We ran HSE06@PBE on the Cd3SeTe2(010) surface [Imm2] (13.5 Å thick film) and found that its ionization potential (IP) is 5.77 eV.
We ran HSE06@PBE on the wurtzite AlP(10-10) surface (6.7 Å thick film) and found that its theoretical electronic band gap is 2.59 eV. As measured, bulk AlP (zincblende, F-43m) has a band gap of 2.4 eV (indirect).